{"compound": "zinc mercury telluride ZnHg2Te3", "space_group": "I-4m2", "method": "r2SCAN+D3(BJ)", "average volume per atom [Å3/atom]": 32.4}
{"compound": "Ca2IrH5", "space_group": "I4mm", "method": "HSE06", "ρ_calc [g/cm³]": 4.873, "mean nearest-neighbour distance [Å]": 1.893, "a [Å]": 5.038, "cell length c [Å]": 7.450, "average nearest-neighbor distance at the 10-coordinate Ca site [Å]": 2.568, "measured": "Ca2IrH5 (fluorite-type metal lattice, Fm-3m): density 4.8 g/cm³"}
{"compound": "Bi3Sb2Te", "space_group": "P-3m1", "method": "r2SCAN", "average volume per atom [Å3/atom]": 32.6}
{"compound": "calcium palladium gallium germanide CaPdGa2Ge", "space_group": "I4mm", "method": "optB88-vdW", "lowest zone-center optical phonon frequency (negative if imaginary) [cm⁻¹]": 81.34}
{"compound": "CdCN2 (cadmium cyanamide)", "space_group": "R-3m", "system": "+1.5% uniaxial strain along [11-20]", "method": "HSE06", "theoretical Eg^dir [eV]": 3.650}
{"compound": "intermetallic TaPt", "space_group": "Cmcm", "method": "r2SCAN", "DOS near EF (about ±0.2 eV) [states/eV per atom]": 0.808, "Fermi velocity averaged over the Fermi surface [10⁵ m/s]": 3.313, "G_Hill [GPa]": 64.96, "E_Hill [GPa]": 179.5, "intraband plasma frequency ωp (isotropic average) [eV]": 4.500, "ρ0λ averaged over transport directions [10⁻¹⁶ Ω m²]": 11.83}
{"compound": "Ga4P3As", "space_group": "P-43m", "system": "on the lattice of Ga4P3Sb", "method": "PBEsol+D3(BJ)", "theoretical electronic band gap [eV]": 0.92, "measured": "GaP0.75As0.25 (alloy, F-43m): band gap 2.12 eV (300 K, indirect, single-crystal epitaxial film, optical measurement)"}
{"compound": "indium aluminum selenide InAlSe2", "space_group": "C2/c", "method": "PBEsol", "E_f [eV/atom]": -0.64}
{"compound": "intermetallic LaPd2Al3", "space_group": "P6/mmm", "method": "PET-OMAD-S (machine-learned potential)", "G_Hill [GPa]": 51.19, "E_Hill [GPa]": 131.3, "C11 [GPa]": 158.1, "C12 [GPa]": 55.79, "C13 [GPa]": 73.26, "C33 [GPa]": 195.9}
{"compound": "K4SiGeP4", "space_group": "I222", "system": "+2% uniaxial strain along [001]", "method": "r2SCAN", "static dielectric constant": 9.5}
{"compound": "HfSe2 (hafnium diselenide)", "space_group": "R-3m", "method": "r2SCAN+D3(BJ)", "a [Å]": 3.746, "cell length c [Å]": 19.02, "ρ_calc [g/cm³]": 7.248, "mean nearest-neighbour distance [Å]": 2.663, "minimum distance from Hf to its nearest neighbors [Å]": 2.663, "distance from hafnium to the furthest atom in its first coordination sphere [Å]": 2.663, "measured": "HfSe2 (P-3m1): density 7.46 g/cm³"}
{"compound": "tantalum gallium indium carbide Ta4GaInC2", "space_group": "P-6m2", "method": "HSE06", "DOS near EF (about ±0.2 eV) [states/eV per atom]": 0.317}
{"compound": "intermetallic RuSn2", "space_group": "I4/mcm", "system": "-1.6% biaxial strain in the (100) plane", "method": "optB88-vdW", "DOS near EF (about ±0.2 eV) [states/eV per atom]": 0.671}
{"compound": "intermetallic Ti3Ir2NiZn3", "space_group": "P-62m", "system": "on the lattice of Ti3Ir2NiAl3", "method": "HSE06", "remark": "doubtful: the average over energy may be far from the value at the Fermi level itself, and can even change the other way", "DOS near EF (about ±0.2 eV) [states/eV per atom]": 0.587}
{"compound": "Sc3PdC", "space_group": "I4/mcm", "method": "MACE-MPA-0 (machine-learned potential)", "E_f [eV/atom]": -0.65}
{"compound": "BaMg2Zn", "space_group": "R3m", "method": "PBEsol", "ρ0λ averaged over transport directions [10⁻¹⁶ Ω m²]": 18.80, "ρλ figure of merit for basal-plane transport [10⁻¹⁶ Ω m²]": 15.55, "c-axis resistivity–mean free path product [10⁻¹⁶ Ω m²]": 32.31, "polycrystalline Poisson's ratio ν (Hill average)": 0.294, "longitudinal wave speed cL in a polycrystal [km s⁻¹]": 3.401, "polycrystalline shear wave velocity [km s⁻¹]": 1.838}